DFT results

When the elementary step SiClCH₃* → CH₃* + SiCl* on CoSi₂(110) with mixed Co/Si termination is calculated with harmonic transition-state theory on optB88-vdW//rev-vdW-DF2 (remark: the same calculation in rev-vdW-DF2 missed its lab check on barriers), the decadic logarithm of the forward rate coefficient in s⁻¹ at 200 °C is 1.4, the decadic logarithm of the forward rate coefficient in s⁻¹ at 300 °C is 3.3, the decadic logarithm of the forward rate coefficient in s⁻¹ at 400 °C is 4.6 and the log10 of the reverse rate constant in s⁻¹ at 300 °C, per site at unit coverages is 3.1.

We ran r²SCAN with semicore states on an O atom (bonded to 1 In and 2 Ga at 1.83 to 2.27 Å) in indium gallium oxide (amorphous, 2 In per 1 Ga) (no defects, quench #7) (remark: such values missed their lab check; a learned potential made the glass) and found that its ¹⁷O quadrupolar coupling constant C_Q is 5.34 MHz.

When the reaction Ti(N(CH3)2)2(NH3)(Cp)* → Ti(N(CH3)2)(NH3)(Cp)* + N(CH3)2* on N/Ti-terminated TiN(100) is calculated with harmonic transition-state theory on RPBE//rev-vdW-DF2 (remark: the barrier may be too low, as DFT didn't follow the whole path), the decadic logarithm of the forward rate coefficient in s⁻¹ at 200 °C is 3.8, the decadic logarithm of the forward rate coefficient in s⁻¹ at 300 °C is 5.2, the decadic logarithm of the forward rate coefficient in s⁻¹ at 400 °C is 6.2 and the log10 of the reverse rate constant in s⁻¹ at 300 °C, per site at unit coverages is 1.2.

We ran HSE06 on r²SCAN geometries on an O atom (bonded to 2 Ga and 2 Zn; 2.47 Å from the defect) (the higher in coupling of 2 such) at an O vacancy with one H 2.5 Å away (charge -1; as H on metal; the missing O was bonded to 2 Ga and 2 Zn; the metals nearest to the vacant site are Zn at 1.6 Å, Ga at 2.1 Å, Ga at 2.2 Å, Zn at 2.4 Å and Ga at 3.6 Å) in gallium zinc oxide (amorphous, 2 Ga per 1 Zn) (remark: such values missed their lab check; a learned potential made the glass; metals trap two of the electrons) and found that its ¹⁷O quadrupolar coupling constant C_Q is -2.71 MHz.